Computed values

rev-vdW-DF2 gives CHCHCHCHCHCO(ads) on Rh(100) a net Bader charge on the adsorbate of -0.86 e, a work function change on adsorption (one adsorbate per 1.16 nm²) of -0.64 eV and a highest harmonic wavenumber of the adsorbate of 3036 cm-1. rev-vdW-DF2 predicts that HCOO/Ru(10-15) with 1.8 preadsorbed C6H5C2H5 per nm² (1.69 nm² cell, PhEt: ethylbenzene) has a net Bader charge on the adsorbate of -0.66 e, a work function change on adsorption of -0.04 eV and a highest harmonic wavenumber of the adsorbate of 2927 cm-1. r2SCAN+rVV10 gives Pd(111) with adsorbed MoCl5 and no other surface species or termination layer (adsorbed as the whole molecule, 0.95 per square nanometre) a net Bader charge on the adsorbate of -0.66 e, a work function change on adsorption of 0.64 eV and a magnitude of the adsorbate's Hirshfeld spin moment of 1.52 μB. rev-vdW-DF2 gives Zr(cyclo[C(CH3)CHCCHCH]) adsorbed on Al-terminated D023-ZrAl3(110) a net Bader charge on the adsorbate of -0.07 e, a work function change on adsorption (one adsorbate per 1.47 nm²) of -0.29 eV and a highest harmonic wavenumber of the adsorbate of 3124 cm-1. rev-vdW-DF2 gives MoO2(acac)2 adsorbed on Mo(321) precovered with 1.2 acac per nm² (1.67 nm² cell, acac: acetylacetonate) a net Bader charge on the adsorbate of -3.42 e, a work function change on adsorption of -0.84 eV and a highest harmonic wavenumber of the adsorbate of 3099 cm-1. rev-vdW-DF2 gives CCHCHC(ads) on Ir(100) a net Bader charge on the adsorbate of -0.68 e, a work function change on adsorption (one adsorbate per 1.19 nm²) of -0.60 eV and a highest harmonic wavenumber of the adsorbate of 3084 cm-1. rev-vdW-DF2 gives AlH(CH3)2 adsorbed on the Al-terminated RuAl(100) surface precovered with 14.9 Al atoms/nm² (1.07 nm² of surface per periodic cell) (remark: the layer is metastable) a net Bader charge on the adsorbate of -0.19 e, a work function change on adsorption of 0.08 eV and a highest harmonic wavenumber of the adsorbate of 3007 cm-1. rev-vdW-DF2 predicts that Ni(tmeda)Cl2 adsorbed on Al/Ni-terminated NiAl(110) precovered with 7.3 CH3 per nm² (1.64 nm² cell, tmeda: tetramethylethylenediamine) has a net Bader charge on the adsorbate of -0.67 e, a work function change on adsorption of -1.35 eV and a highest harmonic wavenumber of the adsorbate of 3059 cm-1. rev-vdW-DF2 predicts that SiH3 adsorbed on Si-terminated NiSi2(111) precovered with 7.8 Cl per nm² (1.15 nm² of surface per periodic cell) (remark: the surface itself rearranges; the layer rearranges into a higher form than its reference, and a lower one may exist) has a net Bader charge on the adsorbate of 0.29 e, a work function change on adsorption of -0.28 eV and a highest harmonic wavenumber of the adsorbate of 2216 cm-1. r2SCAN+rVV10 gives Zr(NEtMe)4 adsorbed on GaN(0001), with OH on three in four of the top Ga atoms and H2O on the rest (adsorbed as the whole molecule, 0.95 per square nanometre) (remark: the slab has an unscreened polarization field; the surface is metastable, as it has a lower form; at best metastable, as a reacted form is lower in r2SCAN+rVV10) a net Bader charge on the adsorbate of 0.12 e and a vacuum level shift on adsorption of -0.16 eV. rev-vdW-DF2 gives SiCl3 adsorbed on Si-terminated Mo3Si(110) precovered with 4.4 Cl per nm² (1.35 nm² cell) a net Bader charge on the adsorbate of -0.44 e, a work function change on adsorption of 0.22 eV and a highest harmonic wavenumber of the adsorbate of 490 cm-1.